According to GW (G0W0 from r2SCAN), Cu2MgSiSeS3 (No. 8) has a calculated band gap of 2.86 eV.
At the r2SCAN level, amorphous Sc2O3/GaP (remark: a learned potential made the glass; this method failed its lab check) shows an insulator density of 3.718 g/cc and an electronic contribution to the insulator's dielectric constant of 4.258.
At the r2SCAN+rVV10 level, SrSbAs (No. 11) shows a ηQ(Sb) of 0.11.
At the r2SCAN level, FeNi4Pt (No. 65) shows an electric field gradient (EFG) Vzz at platinum nuclei of -0.67 ×10²¹ V/m² and a ηQ(Pt) of 0.33.